DFT results

| formula | functional | remark | point-defect segregation energy from bulk IrAl (negative if exothermic) [eV] |
|---|---|---|---|
| diffusion of the pair of substitutional Cu and a vacancy on Al sites along the Σ5 (310)[001] symmetric tilt grain boundary in CsCl-type IrAl | DFT (PBEsol) | not checked against measurements | 0.43 |